{"formula": "bare W(110)", "case": "reaction SiH2(NEt2)2 → SiH(NEt2)2* + H* (SiH2(NEt2)2 = bis(diethylamino)silane), 1.13 nm² cell, gas at 10 Pa", "xc": "transition-state theory on rev-vdW-DF2//r²SCAN+rVV10", "remark": "this method missed its lab check on sticking probabilities; assumes that the H is carried off; crowded by its periodic images", "log10(r_net / s⁻¹) per site at 150 °C, competing reactions neglected": 4.3, "log10(r_net / s⁻¹) per site at 250 °C, competing reactions neglected": 4.2, "log10(r_net / s⁻¹) per site at 350 °C, competing reactions neglected": 4.2, "log10(r_net / s⁻¹) per site at 450 °C, competing reactions neglected": 4.2}
{"formula": "bare Ru(0001) surface", "case": "reaction RuO4 → RuO3* + O* at a full inhibitor layer of 1,2,4-triazole (bound by triazole → C2H3N3*; 3.8 per nm²), 1.57 nm² supercell, gas pressure 10 Pa", "xc": "transition-state theory on optB88-vdW//r²SCAN+rVV10", "remark": "not checked against measurements; no saddle was found; the product can fall back, so it assumes a further step that takes 1 s; the products lie above the transition state; with estimated vibrations", "log10(r_net / s⁻¹) per site at 150 °C, competing reactions neglected": -5.8, "log10(r_net / s⁻¹) per site at 250 °C, competing reactions neglected": -4.7, "log10(r_net / s⁻¹) per site at 350 °C, competing reactions neglected": -4.0}
{"formula": "amorphous HfO2 with 6.7 OH/nm²", "case": "reaction O-[C4H12NSi]* + Hf(NMe2)4 → O-Hf(NMe2)3* + [C4H12NSi]NMe2 (Hf(NMe2)4 = tetrakis(dimethylamido)hafnium) at a full inhibitor layer of bis(dimethylamino)dimethylsilane (bound by SiMe2(NMe2)2 + H* → SiC4H12N* + C2H7N; 1.7 per nm²), less one molecule per cell,, 1.19 nm² supercell, gas pressure 10 Pa", "xc": "transition-state theory on optB88-vdW//r²SCAN+rVV10", "remark": "not checked against measurements; from a constrained structure, not a true saddle; one patch of a glass that a learned potential made; other bonds change too; the separated products may be too high; with estimated vibrations", "log10(r_net / s⁻¹) per site at 150 °C, competing reactions neglected": -9.2, "log10(r_net / s⁻¹) per site at 250 °C, competing reactions neglected": -6.2, "log10(r_net / s⁻¹) per site at 350 °C, competing reactions neglected": -6.0}
{"formula": "bare Co(0001) surface", "case": "reaction CoCp2 → Co(C5H5)* + C5H5* (CoCp2 = bis(cyclopentadienyl)cobalt) at a full inhibitor layer of aniline (bound by aniline → C6H6N* + ½ H2; 2.0 per nm²), 1.47 nm² supercell, gas pressure 10 Pa", "xc": "transition-state theory on optB88-vdW//r²SCAN+rVV10", "remark": "not checked against measurements; a surface atom is drawn up, over an unknown barrier; an upper limit; from a constrained structure, not a true saddle; its electronic state is in doubt; the final products' energy is unknown; the true top may be higher; with estimated vibrations", "log10(r_net / s⁻¹) per site at 150 °C, competing reactions neglected": -22.5, "log10(r_net / s⁻¹) per site at 250 °C, competing reactions neglected": -18.1, "log10(r_net / s⁻¹) per site at 350 °C, competing reactions neglected": -15.4}
{"formula": "bare Mo(110) surface", "case": "reaction Mo(PhEt)2 → Mo(PhEt)* + PhEt* (Mo(PhEt)2 = bis(ethylbenzene)molybdenum) at a full inhibitor layer of butanal (bound by butanal → C4H7O* + ½ H2; 5.9 per nm²), less one molecule per cell,, 1.54 nm² supercell, gas pressure 10 Pa", "xc": "transition-state theory on optB88-vdW//r²SCAN+rVV10", "remark": "not checked against measurements; a structure isn't fully relaxed; from a constrained structure, not a true saddle; the final products' energy is unknown; the inhibitors move aside, over an unknown barrier; with estimated vibrations", "log10(r_net / s⁻¹) per site at 150 °C, competing reactions neglected": -86.1, "log10(r_net / s⁻¹) per site at 250 °C, competing reactions neglected": -69.8, "log10(r_net / s⁻¹) per site at 350 °C, competing reactions neglected": -58.7}
{"formula": "fluorine-functionalized amorphous Al2O3 at a coverage of 7.2 F/nm²", "case": "reaction aniline → NHPh* + H* (by N-H scission), 1.11 nm² supercell, gas pressure 10 Pa", "xc": "transition-state theory on r²SCAN+rVV10", "remark": "this method missed its lab check on sticking probabilities; includes a rearrangement of the surface; one patch of a glass that a learned potential made; the product can fall back, so it assumes a further step that takes 1 s; the slab has a lower form; with estimated vibrations", "log10(r_net / s⁻¹) per site at 150 °C, competing reactions neglected": -18.1, "log10(r_net / s⁻¹) per site at 250 °C, competing reactions neglected": -14.7, "log10(r_net / s⁻¹) per site at 350 °C, competing reactions neglected": -12.4, "log10(r_net / s⁻¹) per site at 450 °C, competing reactions neglected": -11.6}
{"formula": "a-Si3N4 with 4.3 NH2/nm² and 4.3 NH/nm²", "case": "reaction [C5H7O2]* + Ru(EtCp)(NC4H4) → EtCp* + [C5H7O2]Ru(NC4H4) (Ru(EtCp)(NC4H4) = (ethylcyclopentadienyl)(pyrrolyl)ruthenium) at a full inhibitor layer of acetylacetone (enol) (bound by Hacac + NH2* → C5H7O2* + NH3; 3.4 per nm²), less one molecule per cell,, 1.16 nm² supercell, gas pressure 10 Pa", "xc": "transition-state theory on rev-vdW-DF2//r²SCAN+rVV10", "remark": "not checked against measurements; from a constrained structure, not a true saddle; its edge-sharing tetrahedra may be unusually reactive; one patch of a glass that a learned potential made; the final products' energy is unknown; the slab has a lower form; with estimated vibrations", "log10(r_net / s⁻¹) per site at 150 °C, competing reactions neglected": -67.5, "log10(r_net / s⁻¹) per site at 250 °C, competing reactions neglected": -54.9, "log10(r_net / s⁻¹) per site at 350 °C, competing reactions neglected": -46.4}
{"formula": "non-crystalline SiO2 with 4.1 OH nm⁻², on which O-H* + MoOCl4 → O-MoOCl3* + HCl has taken place", "case": "reaction MoOCl3* + H2 → MoHOCl2* + HCl, 1.45 nm² supercell, gas pressure 10 Pa", "xc": "transition-state theory on HSE06-D3(BJ)//r²SCAN+rVV10", "remark": "not checked against measurements; one patch of a glass that a learned potential made; the slab has a lower form", "log10(r_net / s⁻¹) per site at 150 °C, competing reactions neglected": -12.8, "log10(r_net / s⁻¹) per site at 250 °C, competing reactions neglected": -9.8, "log10(r_net / s⁻¹) per site at 350 °C, competing reactions neglected": -7.8, "log10(r_net / s⁻¹) per site at 450 °C, competing reactions neglected": -6.3}